Calculated properties

Cs3AgF4 (space group Immm), neutral Ag vacancy, 32-atom cell | r2SCAN | average displacement of first-nearest-neighbor atoms away from the defect site 0.349 Å | maximum host-atom displacement Δr_max 0.350 Å
Hf3Ge (space group P1), neutral Hf vacancy (next to 4 Ge), supercell of 32 atoms | r2SCAN | average displacement of first-nearest-neighbor atoms away from the defect site -0.012 Å | maximum host-atom displacement Δr_max 0.173 Å
RbZn4As3 (space group P4/mmm), neutral As vacancy (8-fold site), 32-atom cell | r2SCAN | average displacement of first-nearest-neighbor atoms away from the defect site -0.256 Å | maximum host-atom displacement Δr_max 0.281 Å
Ni5Pt2Fe (space group Cmmm), neutral Pt-on-Fe antisite, supercell of 32 atoms | r2SCAN | average displacement of first-nearest-neighbor atoms away from the defect site 0.039 Å | maximum host-atom displacement Δr_max 0.063 Å
Sc2Pt9Zn (space group P4/mmm), neutral Pt vacancy (site 1 of 4), 24-atom cell | r2SCAN | average displacement of first-nearest-neighbor atoms away from the defect site -0.035 Å | maximum host-atom displacement Δr_max 0.055 Å
Ni5Pd4Fe2Mn (space group P4mm), neutral Ni-on-Fe antisite (next to 4 Ni and 8 Pd), supercell of 48 atoms | PBEsol | average displacement of first-nearest-neighbor atoms away from the defect site 0.000 Å | maximum host-atom displacement Δr_max 0.016 Å
Sn3La10Sb3 (space group P-62m), neutral La vacancy (next to 10 La, 3 Sb and 2 Sn), supercell of 32 atoms | r2SCAN | average displacement of first-nearest-neighbor atoms away from the defect site -0.009 Å | maximum host-atom displacement Δr_max 0.223 Å
WTaS4 (space group Pmmn), neutral Ta-on-W antisite, supercell of 24 atoms | r2SCAN+D3(BJ) | average displacement of first-nearest-neighbor atoms away from the defect site 0.030 Å | maximum host-atom displacement Δr_max 0.046 Å
Ca3Ni4Sn4 (space group I-43m), neutral Ca-on-Sn antisite, 33-atom cell | r2SCAN | average displacement of first-nearest-neighbor atoms away from the defect site 0.143 Å | maximum host-atom displacement Δr_max 0.272 Å
HfAg2Cs2Se4 (space group C222), neutral Cs vacancy, supercell of 36 atoms | r2SCAN | average displacement of first-nearest-neighbor atoms away from the defect site -0.041 Å | maximum host-atom displacement Δr_max 0.338 Å
Ga3In5TeSe7 (space group Pm), neutral Se-on-Ga antisite (site 3 of 3), supercell of 32 atoms | r2SCAN+D3(BJ) | average displacement of first-nearest-neighbor atoms away from the defect site 0.266 Å | maximum host-atom displacement Δr_max 1.105 Å
CdAl2SnO6 (space group P-3m1), neutral O vacancy (next to 3 Al), 30-atom cell | r2SCAN+D3(BJ) | average displacement of first-nearest-neighbor atoms away from the defect site -0.042 Å | maximum host-atom displacement Δr_max 0.338 Å
Mg4PtCu (space group I422), neutral Pt-on-Cu antisite, 48-atom cell | r2SCAN | average displacement of first-nearest-neighbor atoms away from the defect site 0.003 Å | maximum host-atom displacement Δr_max 0.113 Å
ordered InP0.5As0.5 (space group Cm), neutral As-on-P antisite (site 1 of 2), supercell of 32 atoms | HSE06 | average displacement of first-nearest-neighbor atoms away from the defect site 0.062 Å | maximum host-atom displacement Δr_max 0.063 Å
Al3In4P7 (space group R3m), neutral P-on-Al antisite (site 2 of 3), supercell of 42 atoms | r2SCAN | average displacement of first-nearest-neighbor atoms away from the defect site 0.033 Å | maximum host-atom displacement Δr_max 0.187 Å
SrRuP (space group P4/nmm), neutral Sr vacancy, 24-atom cell | r2SCAN | average displacement of first-nearest-neighbor atoms away from the defect site 0.006 Å | maximum host-atom displacement Δr_max 0.070 Å
TaNi7 (space group Fm-3m), neutral Ni-on-Ta antisite, 32-atom cell | r2SCAN | average displacement of first-nearest-neighbor atoms away from the defect site -0.043 Å | maximum host-atom displacement Δr_max 0.043 Å
NaAgF2 (space group P63/mmc), neutral F vacancy, 32-atom cell | PBEsol | average displacement of first-nearest-neighbor atoms away from the defect site -0.075 Å | maximum host-atom displacement Δr_max 0.237 Å
In5RuLa (space group P4/mmm), neutral La-on-In antisite (11-fold site), supercell of 28 atoms | r2SCAN | average displacement of first-nearest-neighbor atoms away from the defect site 0.079 Å | maximum host-atom displacement Δr_max 0.190 Å
Mo2NbVO10 (space group P4mm), neutral O vacancy (next to 1 Mo and 1 Nb), supercell of 28 atoms | r2SCAN | average displacement of first-nearest-neighbor atoms away from the defect site -0.052 Å | maximum host-atom displacement Δr_max 0.795 Å
Cr2TiO4 (space group C2/c), neutral Ti-on-Cr antisite, 28-atom cell | HSE06 | average displacement of first-nearest-neighbor atoms away from the defect site 0.022 Å | maximum host-atom displacement Δr_max 0.068 Å
AuRhNb6 (space group Pm-3), neutral Rh-on-Au antisite, supercell of 32 atoms | r2SCAN | average displacement of first-nearest-neighbor atoms away from the defect site -0.030 Å | maximum host-atom displacement Δr_max 0.030 Å
NiPdLaSb2 (space group P4/nmm), neutral Sb-on-Pd antisite, supercell of 30 atoms | r2SCAN | average displacement of first-nearest-neighbor atoms away from the defect site 0.281 Å | maximum host-atom displacement Δr_max 0.290 Å
ordered CuI0.75Cl0.25 (space group P-43m), neutral I vacancy, supercell of 32 atoms | r2SCAN (remark: doubtful: a reported test of magnetic order or of stability may not show what is said of it) | average displacement of first-nearest-neighbor atoms away from the defect site 2.065 Å | maximum host-atom displacement Δr_max 2.071 Å